Formula & Theory & Remark & ZPE-uncorrected reaction energy (electronic energies only) [eV] & Thermodynamic driving force as ΔG of reaction at 200 °C, each gas at 1 bar [eV] & Thermodynamic driving force as ΔG of reaction at 300 °C, each gas at 1 bar [eV] & Thermodynamic driving force as ΔG of reaction at 400 °C, each gas at 1 bar [eV] \\
\hline
conversion of one MoO2Br2(g) with 3 HCOOH(g) to Mo(s), releasing 3 CO2(g), 2 HBr(g) and 2 H2O(g) & rev-vdW-DF2 & this method missed its lab check, putting depositions too far uphill & 0.68 & -1.28 & -1.64 & -2.00 \\